DFT results

tetragonal AlScBa in I4/mmm by DFT-HSE06 => V/N 33.0 A^3/atom
WH in P63/mmc by LAK => V/N 9.0 A^3/atom
tetragonal HfY<sub>2</sub>O<sub>3</sub> in I4/mmm, on the lattice of Y2HfN3 by rev-vdW-DF2 => electronic DOS in a window of about ±0.2 eV centered on the Fermi energy 0.463 states/eV per atom
Ti4CdAg in P4/mmm by MACE-MPA-0 (machine-learned potential) => compression modulus 107 GPa
NiGaSn in F-43m by DFT-r2SCAN => unit-cell edge length a 5.912 Å, mass per unit volume 7.945 g/cm^3, mean nearest-neighbour distance 2.560 Å
L12 Ir<sub>3</sub>Ti in Pm-3m by SCAN => electronic DOS in a window of about ±0.2 eV centered on the Fermi energy 0.586 states/eV per atom, Fermi velocity averaged over the Fermi surface 5.292 10⁵ m/s
Sr2Sn4SbAs3 in Cm by DFT-PBEsol => transverse sound velocity v<sub>t</sub> of the polycrystalline aggregate 2.267 km/s, Debye temperature derived from elastic moduli 245.5 K
orthorhombic CdCu<sub>2</sub>SiS<sub>2</sub>Te<sub>2</sub> in Fmm2 by DFT (LDA) (remark: doubtful: the gap is so narrow that the bands may be inverted) => average electron effective mass 0.14 m0
cubic AuPt<sub>7</sub> in Fm-3m by PET-OMat-S (machine-learned potential) => V/N 15.8 A^3/atom
hexagonal Ga<sub>3</sub>Ni<sub>2</sub>CoZr<sub>3</sub> in P-62m by PET-OMat-S (machine-learned potential) => compression modulus 138 GPa
orthorhombic AlHI in Immm by DFT-r2SCAN (remark: doubtful: it relaxed to a cell whose proportions differ from the given one's by over 8%) => V/N 31.8 A^3/atom
tetragonal CdKRbO<sub>2</sub> in I4mm by DFT-PBEsol (remark: without LO-TO splitting) => highest phonon wavenumber at q = 0 (without LO–TO splitting) 630 cm-1
trigonal Hf<sub>4</sub>Se<sub>4</sub>Te<sub>3</sub>S in P3m1 by r²SCAN+D3(BJ) => mass per unit volume 7.317 g/cm^3, mean nearest-neighbour distance 2.677 Å, unit-cell edge length a 7.632 Å, cell length c 6.500 Å, average distance between Te and its 3 nearest neighbours 2.881 Å, average distance between S and its 3 nearest neighbours 2.545 Å
monoclinic Mo<sub>5</sub>Sc in C2/m, +1.5% biaxial strain in the (001) plane by WC => electronic DOS in a window of about ±0.2 eV centered on the Fermi energy 0.682 states/eV per atom, strain-induced change in total energy 8.947 meV atom⁻¹, mean in-plane normal stress in the tension-positive convention 5.803 GPa
AgCu2PSe4 in I-42m by PET-MAD-S 1.6+D3(BJ) (machine-learned potential) => lowest zone-centre optic mode frequency (negative when imaginary) 22.98 cm-1
La2TiNbGe2 in P-4m2, -1% biaxial strain in the (001) plane by r²SCAN+D3(BJ)+SOC => electronic DOS in a window of about ±0.2 eV centered on the Fermi energy 0.845 states/eV per atom, strain-induced change in total energy 1.911 meV atom⁻¹, mean in-plane normal stress in the tension-positive convention -1.531 GPa
AlBP2 in Cm by DFT-r2SCAN => calculated energy gap 0.89 eV
Mg2Cd3Se5 in R-3m by DFT-HSE06 => calculated direct band gap 1.267 eV
NbPtGe in P21/m by PBEsol+DMFT => largest persistent d-electron local moment in the paramagnet 0.082 μ_B, maximum short-time (τ = 0) d-shell moment 1.700 μ_B, m*/m<sub>band</sub> 1.062
tetragonal ZnIrSr<sub>2</sub>C in P4/mmm by DFT-PBEsol => V/N 22.4 A^3/atom
SrLi2GeS2Se2 in C2 by DFT-HSE06 => calculated direct band gap 2.618 eV, reciprocal of the direction-averaged inverse hole effective mass 0.729 m0
tetragonal Mn<sub>2</sub>ScSi<sub>2</sub> in I4/mmm by DFT (LDA) (remark: doubtful: it includes the strain energy of another functional's geometry) => E<sub>form</sub> -0.58 eV atom⁻¹
monoclinic Zn<sub>2</sub>Au<sub>2</sub>Cs<sub>2</sub>TeSe<sub>3</sub> in Cm by DFT-r2SCAN => reciprocal of the direction-averaged inverse hole effective mass 0.691 m0, maximum zone-centre vibrational frequency of the computational cell 224.0 cm-1, CsAuZnSe<sub>2</sub>–CsAuZnTe<sub>2</sub> mixing energy (Cmme endmembers as reference) 4.611 meV atom⁻¹
ZrTi2AlIn2 in I4/mmm by r²SCAN+SOC => electronic DOS in a window of about ±0.4 eV centered on the Fermi energy 0.727 states/eV per atom
tetragonal Pt<sub>4</sub>MoW in P4/mmm, +1.6% uniaxial strain along [001] by optB88-vdW => electronic DOS in a window of about ±0.2 eV centered on the Fermi energy 0.707 states/eV per atom, uniaxial normal stress (compression negative) 4.445 GPa
CoI3 in R-3, at 6 GPa by DD-r²SCANH => calculated energy gap 0.88 eV
TaIrSi in F-43m, -2.25% biaxial strain in the (001) plane by GW (G₀W₀@HSE06) => calculated energy gap 1.04 eV
orthorhombic VTaAsP in Imm2 by DFT-r2SCAN => calculated energy gap 0.00 eV
orthorhombic AlInPSb in Pmm2 by DFT-PBEsol (remark: without LO-TO splitting) => highest phonon wavenumber at q = 0 (without LO–TO splitting) 377 cm-1
N in Immm, at 4.5 GPa by r²SCAN+D3(BJ) => unit-cell edge length a 3.119 Å, unit-cell edge length b 4.176 Å, mass per unit volume 1.675 g/cm^3, mean nearest-neighbour distance 1.106 Å, minimum first-shell distance around N 1.106 Å, distance from nitrogen to the furthest atom in its first coordination sphere 1.106 Å [expt.: N2 (solid) at ambient pressure: density = 1026 kg/m³, or 1.026 g/cm³ (21 K)]
Ga2O3 in R-3, on the lattice of Al2O3 by r²SCANh => calculated direct band gap 5.845 eV [expt.: unstrained Ga2O3 (β, C2/m): smallest direct gap = 4.9 eV (ARPES)]
rhombohedral Zr<sub>3</sub>N<sub>2</sub> in R-3m, at 1.5 GPa by DFT-r2SCAN => lowest zone-centre optic mode frequency (negative when imaginary) 101.2 cm-1